Simulation summary

compound & space group & case & method & remark & result \\
\hline
LiRh2Zn3 & Cmmm & - & r²SCAN, for its lowest face & - & surface energy 1.24 J/m²; work function 2.67 eV \\
La4Sb2O & I4/mmm, no. 139 & (001) surface & r²SCAN+rVV10 & - & work function 2.11 eV \\
Ag40SnSi7O32 & Cm, no. 8 & - & HSEsol & - & volume 13.9 Å³ per atom \\
KC3O4N3 & C2/m, no. 12 & - & HSE06 & - & theoretical band gap 1.49 eV \\
beta-Zr2O(PO4)2 & - & - & r2SCAN & - & shear modulus 66 GPa; Young's modulus 173 GPa \\
Cd3ZnSe4 & P-43m, no. 215 & - & r2SCAN & - & shear modulus 18 GPa; Young's modulus 48 GPa \\
Mg2ZnO3 & P-3m1 & - & r2SCAN & - & formation energy -2.49 eV per atom \\
ZrMo2O8 & P213 & - & r2SCAN & - & depth of the self-trapped hole's level 2.60 eV; hole self-trapping energy 0.977 eV \\
Bi17In6GaO36 & P1, no. 1 & (1-20) surface & r2SCAN & perhaps lowered by a distortion & surface energy 0.44 J/m² \\
RbAgZrTe3 & P2_1/m, no. 11 & - & r2SCAN & - & net magnetic moment 0.00 μB per atom \\
In2Si2O7 & C2/m, no. 12 & - & HSE06 & - & theoretical least direct gap 4.85 eV; theoretical band gap with spin-orbit coupling 4.76 eV \\
BeGeSb2 & I-42d, no. 122 & (110) surface & r2SCAN & on (110), O next to Be, H to Sb & barrier to splitting adsorbed H2O in r2SCAN 0.65 eV; energy of H2O's fragments side by side in r2SCAN -0.75 eV; transition-state energy for splitting H2O in r2SCAN -0.457 eV \\
CuPt-ordered GaAlAs2 & - & - & G0W0@r²SCAN (with r²SCAN's spin-orbit coupling added) & - & theoretical least direct gap by G0W0 with spin-orbit coupling 1.89 eV; theoretical excess of the least direct gap over the band gap by G0W0 with spin-orbit coupling 0.00 eV \\
LaMg3 & Fm-3m & (110) surface & r2SCAN & on (110), next to La and Mg & energy of H2's fragments side by side in r2SCAN -0.93 eV \\
Ra3Y(BO3)3 & R-3, no. 148 & - & HSE06 & - & theoretical least direct gap 5.82 eV; theoretical band gap with spin-orbit coupling 5.72 eV \\
BiIn2GaS6 & P2_1/m, no. 11 & - & r²SCAN+rVV10 & - & density 5.00 g/cm³; energy above competing phases -3 meV/atom; cohesive energy 3.63 eV/atom \\
La2ReO5 & I4/m, no. 87 & - & HSE06 & - & theoretical least direct gap 2.14 eV; theoretical band gap with spin-orbit coupling 1.98 eV \\
Er2FeIr3 & P6_3/mmc, no. 194 & - & r2SCAN & - & shear modulus 69 GPa; Young's modulus 184 GPa \\
Bi5Pt2O12 & C2/m, no. 12 & - & r2SCAN & - & bulk modulus 117 GPa \\
BaZnBe2O4 & P-62c, no. 190 & (10-10) surface & r2SCAN & - & surface energy 1.06 J/m² \\
Ca4LaTe5 & I4/mmm & - & r²SCAN+rVV10 & - & density 4.81 g/cm³; energy above competing phases 18 meV/atom; cohesive energy 4.45 eV/atom; states at Fermi level 0.19 per eV per atom \\
NiTeO3 & Pnma, no. 62 & (001) surface & r²SCAN+U & - & surface energy 0.43 J/m² \\
Ni2PtSi4 & C2/m, no. 12 & - & r2SCAN & - & volume 13.5 Å³ per atom \\
Ca2Al3Sn & R-3m, no. 166 & (10-17) surface & r2SCAN & - & work function 3.40 eV \\